{"formula": "RhW(101) surface", "sg": "P4/mmm, #123", "case": "4.5 Å thin film", "xc": "r2SCAN", "WF [eV]": 4.85}
{"formula": "Cu₃Si", "case": "(0001)-cut slab, thickness ~8 Å, Au replacing the outermost Cu atoms", "xc": "HSE06", "remark": "doubtful", "WF [eV]": 5.06}